DFT results

## diamond cubic Si [Fd-3m], Au on Si's site next to interstitial Li, charge -1, Cs but nearly C3v symmetry
r²SCAN results
bond length r(Li–Au) at the defect centre (64-site cell, one-point Brillouin-zone sampling): 2.433 angstrom
net spin magnetic moment: 1 μB